PBE run on tetragonal AlIn2N3 (space group I-4m2, tetragonal) finished: shear modulus (Hill average) = 67.79 GPa, Young's modulus (Hill average) = 175.6 GPa, elastic constant C11 = 257.4 GPa, elastic constant C12 = 54.26 GPa, elastic constant C13 = 117.5 GPa